Calculated properties

When the etch step *RuO3 + *Cl → RuO3Cl(g) (the Ru is an adatom, and takes Cl from the terrace) on Ru(0001) with 4.0×10¹⁴ Cl/cm² on its terrace (1.01 nm² slab cell) is calculated with r2SCAN+rVV10 (remark: a structure isn't fully relaxed), the ruthenium-chlorine distance in the transition-state geometry, for the bond that forms is 2.49 angstrom, the ruthenium-chlorine distance in the transition-state geometry, for the bond that breaks is 3.04 angstrom and the lower bound on the barrier's imaginary frequency along the reaction coordinate at the transition state is 78 cm⁻¹.